Simulation summary

Task: estimate the MACE-MPA-0 (machine-learned potential) result for NbAu₃ intermetallic (space group P4/nmm).
Answer: lowest optical phonon at the zone centre (negative if imaginary) 41.40 cm⁻¹